Compound  Symmetry  System  Functional  Remark  top zone-centre optical mode [cm-1]
K2Ca2BiAs  P4mm  -  DFT-r2SCAN  without LO-TO splitting  210
Ba2Zn2SiPb  P-6m2  +0.75% shear strain between [1-100] and [11-20]  DFT-HSE06  without LO-TO splitting  217
AuSr2As  No. 225  -  DFT-r2SCAN  without LO-TO splitting  127
Cu4Nb  No. 87  -  PET-OMat-S (machine-learned potential)  without LO-TO splitting  237